First-principles data

BiTaO4 [P-1], Ga substituting for Bi (site 1 of 2), 1 in 4 / HSE06 / substitution energy -1.0 eV
In2PAs [I212121, orthorhombic], substitutional mercury on the indium site (site 2 of 3), 1 in every 16 substituted / r²SCAN+rVV10 (remark: doubtful) / net spin moment of the cell 0.088 μB / largest spin moment on one atom 0.021 μB
VPt3 [P63/mmc], (0001) surface, 4.5 Å film / CHGNet 0.3.0 (machine-learned potential) / surface energy 1.0 J/m²
Hf4ZrBN4 [I4/m, tetragonal] / SCAN+rVV10 (remark: doubtful: it includes the strain energy of another functional's geometry) / energy of mixing from Hf5BN4 and Zr5BN4 in the I4/m structure 3.402 meV/atom
2H-tantalum disulphide [P63/mmc, hexagonal], substitutional chlorine on the sulfur site, 1 in every 16 substituted / optB88-vdW (remark: doubtful: the cells may differ in a second way, such as a distortion that only some of them made, so their differences needn't come from the stated change) / density of states within about 0.4 eV of the Fermi level 0.537 states/eV per atom
Ca2LaPt2 [I4/mmm, tetragonal] / SCAN+rVV10 / volume 25 Å³ per atom
Cr4VTe8 [P-3m1, trigonal], substitutional titanium on the chromium site (8-fold site), 1 in every 8 substituted / N12 (remark: doubtful: it includes the strain energy of another functional's geometry) / substitution energy -1.6 eV
TaW2Mo(010) surface [Immm, orthorhombic], 6.7 Å thin film / EAM (force field) / surface energy 2.3 J/m²
CdInSbSe, thin (11-20)-oriented layer, ~9 Å thick, indexed on the ordered crystal's axes, outermost Sb replaced by Bi / PBEsol+D3 / electron affinity 3.8 eV
Cd5S3Te2 [Imm2, orthorhombic] / SevenNet-l3i5+D3(BJ) (machine-learned potential) / formation energy -0.5 eV per atom
Y2CF2 [P-3m1, trigonal] / PET-MAD-S 1.6+D3(BJ) (machine-learned potential) / formation energy -2.8 eV per atom
Ru3Co2Ni2 [R-3m, rhombohedral] / PBEsol / elastic constant C13 128.2 GPa / elastic constant C33 503.6 GPa / elastic constant C44 134.4 GPa / largest spin moment on one atom 0.944 μB / Poisson's ratio (Hill average) 0.264 / longitudinal speed of sound in a polycrystal 6.527 km/s
ZrRh2Cu [P4/mmm], neutral Zr vacancy, 32-atom cell, from the pure elements / r2SCAN / formation energy 5.3 eV
GaB3N4 [P-43m, cubic] / MACE-MPA-0+D3(BJ) (machine-learned potential) / volume 7 Å³ per atom
Pd7Au6Sn3 [P4/mmm], neutral Sn-on-Au antisite (site 3 of 3), 32-atom cell / r2SCAN / mean outward shift of the defect site's first shell of neighbours 0.027 Å / largest shift of a host atom 0.173 Å
Ca2AgCu4As3 [P-4m2, tetragonal] / PBEsol / density of states within about 0.4 eV of the Fermi level 0.305 states/eV per atom
Na5InO4 [Pmmn], (010) surface, 11.4 Å film / MACE-MPA-0 (machine-learned potential) / surface energy 0.6 J/m²
Ag5Sn [Cmmm, orthorhombic] / WC / density of states within about 0.2 eV of the Fermi level 0.285 states/eV per atom
Sr2GeO4 (strontium orthogermanate) [Ama2, orthorhombic], substitutional sulfur on the oxygen site (site 1 of 3), 1 in every 24 substituted / M05-2X (remark: doubtful: the cells may differ in a second way, such as a distortion that only some of them made, so their differences needn't come from the stated change) / calculated widest gap near the Fermi level 7.340 eV / calculated gap between filled and empty levels 7.340 eV
Co2Ni2Cu, thin (10-10)-oriented layer, ~8 Å thick, indexed on the ordered crystal's axes, outermost Ni replaced by Ir / HSE06 / magnetic moment 1.1 μB per atom
CaYPd4Al2(11-20) surface [P-6m2, hexagonal], 8.6 Å thin film / HSE06 (remark: doubtful: it includes the strain energy of another functional's geometry) / surface energy 1.2 J/m²
MgHgTe2 [I-42d] / r2SCAN / formation energy -0.6 eV per atom
HfTiP [P31m], Sc substituting for Hf, 1 in 9 / r2SCAN / density of states within about 0.4 eV of the Fermi level 0.733 states/eV per atom
BaCoF6 [R-3m, rhombohedral] / MACE-MPA-0 (machine-learned potential) / volume 15 Å³ per atom
Sr2LaMn2O7 [I4mm, tetragonal], neutral oxygen monovacancy (site 2 of 5), 48-atom host supercell / PBEsol / density of states within about 0.4 eV of the Fermi level 0.163 states/eV per atom / spin polarisation near the Fermi level 30.92 % / net spin moment of the cell 29.5 μB / largest spin moment on one atom 3.214 μB
Zr2Ti2CrN5(110) surface [I4/mmm, tetragonal], 4.4 Å thin film / PBEsol (remark: doubtful: the cell isn't fully relaxed) / surface energy 1.4 J/m²
B11 TiAu, substitutional molybdenum on the gold site, 1 in every 16 substituted / PET-OMat-S (machine-learned potential) / substitution energy 1.8 eV
Ir2RhGa4 [I4/mmm, tetragonal], neutral rhodium antisite on the iridium site, pure-element reservoirs, 28-atom supercell / MACE-MPA-0 (machine-learned potential) / formation energy -0.6 eV
SrCu2Se2(11-20) surface [P-3m1, trigonal], 4.1 Å thin film / rev-vdW-DF2 / calculated band gap 1.0 eV
BaPdS2, thin (110)-oriented layer, thickness: approx. 11 Å / HSEsol / ionization energy 4.2 eV
Bi2Sb2TeSe5, 2D sheet / PBEsol+D3 / electron affinity 4.9 eV
MnS2 (manganese disulphide) [P-3m1, trigonal] / LDA / orbital moment of the most magnetic element -0.004 μB